When the recoil ejection of ZnCl from the surface of rearranged form of amorphous InGaZnO4 with OH, then modified (added HCl: 3.4 per nm²) (kick along the outward normal to the group ZnCl as a whole, which has 2 Zn-O bonds to the surface and whose Zn lies 1.08 Å below the highest atom, 1.16 nm² cell at 0 K) is calculated with r2SCAN molecular dynamics (remark: not checked against measurements; may be off, as the trajectory didn't conserve energy well; a learned potential made the glass), the estimated outward kinetic energy E_k retained by ZnCl(OH) after ejection by a recoil of 5.227 eV is 0.23 eV.